| formula | space group | system | method | remark | electron affinity [eV] | experiment |
|---|---|---|---|---|---|---|
| yttrium orthovanadate | Cmcm, no. 63 | (112) face, top layer O, then O, from the bulk band edges | hybrid DFT (HSE06) | - | 3.76 | - |
| 33R-silicon carbide | R3m, no. 160 | (11-20) face, top layer SiC, then SiC, from the bulk band edges | hybrid DFT (HSE06) | - | 3.59 | SiC (4H, P63mc): electron affinity 3.2 eV |
| BaLaBi₂S₆ | P2₁/c, no. 14 | (001) face, top layer Bi (out of BiS), then S, S (out of BiS), Ba, S, LaS, S, Bi, S, S, Bi, S, LaS, S, Ba and BiS, from the bulk band edges | hybrid DFT (HSE06) | - | 2.76 | - |
| cubic BaCl2 | Fm-3m | (110) surface, ending in half a plane of BaCl2 over BaCl2, from the bulk band edges | hybrid DFT (HSE06) | - | 0.61 | - |
| Cu₂Al₂Te₃Se | C2, no. 5 | (110) face, top layer Cu, then Te, from the bulk band edges | hybrid DFT (HSE06) | - | 3.38 | - |
| CuSnF₆ | P-1, no. 2 | (010) face, top layer F, then 2 F, from the bulk band edges | DFT (r2SCAN) | - | 7.27 | - |
| GeVO₄ | Cmmm, no. 65 | (100) face, top layer O, then GeVO₂, from the bulk band edges | r2SCAN+U | - | 5.49 | - |
| ZnIn₂SnO₆ | R3, no. 146 | (11-20) face, top layer O, then O and O, from the bulk band edges | hybrid DFT (HSE06) | - | 5.21 | - |
| LaBN₂ | P-1, no. 2 | (010) face, top layer N, then N and La₂B₂N, from the bulk band edges | hybrid DFT (HSE06) | - | 1.84 | - |
| ordered AlSb₀.₇₅As₀.₂₅ | P-43m, no. 215 | (210) face, top layer a half-occupied layer of Al, then 2 Sb, from the bulk band edges | r2SCAN+rVV10 | - | 3.97 | - |
| Ba₄InNbO₈ | Cmmm, no. 65 | (100) face, top layer 2 O, then Ba₄InNbO₄, from the bulk band edges | hybrid DFT (HSE06) | - | 1.37 | - |
| ErMn₂O₅ | Pbam, no. 55 | (100) face, top layer O, then O and Er, from the bulk band edges | hybrid DFT (HSE06) | 4f levels left out | 3.56 | - |
| Cs2MnSnTe4 | Fddd | (001) surface, ending in Cs over 2 Te, from the bulk band edges | r2SCAN+rVV10 | - | 3.41 | - |
| K2GeF6 | P-3m1 | (01-11) surface, ending in 2 F over F, from the bulk band edges | DFT (r2SCAN) | - | 2.21 | - |
| ordered Mg₀.₅Hg₀.₅S | Cm, no. 8 | (010) face, top layer MgHgS₂, then MgHgS₂, from the bulk band edges | hybrid DFT (HSE06) | - | 4.37 | - |
| Cu₂CdSiSe₂S₂ | C2, no. 5 | (101) face, top layer Cu₂CdSiSe₂S₂, then Cu₂CdSiSe₂S₂, from the bulk band edges | hybrid DFT (HSE06) | - | 4.14 | - |
| C16H26Cu2N4O12 | P-1 | (010) surface, ending in H (out of H2O) over 2 H (out of 6 H), C, H (out of H2O), H, C, H (out of HO), C and CO2, from the bulk band edges | hybrid DFT (HSE06) | - | 2.73 | - |
| TlEuMo₂O₈ | P4/nnc, no. 126 | (201) face, top layer O (out of Mo₂O₂), then O, a half-occupied layer of Mo₂O₂, O, O, TlEu, O, O, O, Mo₂O (out of Mo₂O₂) and O, from the bulk band edges | hybrid DFT (HSE06) | - | 5.81 | - |
| Ag2ZnGeTe4 | I-4 | (112) surface, ending in half a plane of Te over Ag2ZnGe, from the bulk band edges | r2SCAN+rVV10 | - | 5.40 | - |
| NbV₃O₁₀ | P-4m2, no. 115 | (102) face, top layer O, then O (out of VO₃), a half-occupied layer of O, NbO₂ (out of NbO₃), V (out of VO) and O, from the bulk band edges | hybrid DFT (HSE06) | - | 6.56 | - |
| LiAlSi | F-43m, no. 216 | (311) face, top layer a half-occupied layer of Li, then Al, from the bulk band edges | hybrid DFT (HSE06) | - | 2.90 | - |
| BaAl₄S₇ | Pmn2₁, no. 31 | (010) face, top layer BaS₃, then 2 Al, from the bulk band edges | DFT (r2SCAN) | - | 2.83 | - |
| LiMnFeF₆ | P321, no. 150 | (11-20) face, top layer a half-occupied layer of F, then Li, from the bulk band edges | r2SCAN+U | - | 4.97 | - |
| Cu₅O₄(PO₄)₂ | P-1, no. 2 | (120) face, top layer a half-occupied layer of O, then O, a half-occupied layer of O and CuO₂P, from the bulk band edges | DFT (r2SCAN) | - | 7.04 | - |
| AgCoS₂ | R-3m, no. 166 | (10-14) face, top layer S, then AgCo, from the bulk band edges | hybrid DFT (HSE06) | - | 4.12 | - |
| Y₇ScO₁₂ | C2/c, no. 15 | (001) face, top layer Y, then Y₂O₆, from the bulk band edges | hybrid DFT (HSE06) | - | 0.09 | - |
| Sr14Al8Ge3 | R-3 | (10-11) surface, ending in half a plane of Sr over Sr, from the bulk band edges | DFT (r2SCAN) | - | 2.68 | - |
| potassium sulfamate | Pbcm, no. 57 | (100) face, top layer K, then N, from the bulk band edges | hybrid DFT (HSE06) | - | -0.19 | - |
| AgMg2InSe4 | Cm | (001) surface, ending in Se over In, from the bulk band edges | hybrid DFT (HSE06) | - | 4.07 | - |
| Rb₄CdBr₆ | R-3c, no. 167 | (01-12) face, top layer Br, then 2 Rb, from the bulk band edges | r2SCAN+rVV10 | - | 2.99 | - |
| Sr₂Zr₇O₁₆ | R-3, no. 148 | (01-12) face, top layer O, then O, O, Zr and Sr, from the bulk band edges | DFT (r2SCAN) | - | 2.58 | - |
| K₂TeOF₄ | Cmcm, no. 63 | (001) face, top layer 2 F, then K₂TeO, from the bulk band edges | hybrid DFT (HSE06) | - | 1.51 | - |